Simulation summary

r²SCAN run on SrAg6Zn2 (space group P4/mmm) finished: permittivity at 633 nm (ε1) = -19, permittivity at 633 nm (ε2) = 8.1
r2SCAN+rVV10 run on AuBa4I2Ir (space group P2/m, #10) finished: permittivity at 633 nm (ε1) = 5.0, permittivity at 633 nm (ε2) = 3.7
r2SCAN+rVV10 run on BiKZn (space group P6_3/mmc, #194) finished: permittivity at 633 nm (ε1) = 15, permittivity at 633 nm (ε2) = 4.3
r²SCAN run on PdZr5 (space group P4/mmm, #123) finished: permittivity at 633 nm (ε1) = -7.7, permittivity at 633 nm (ε2) = 22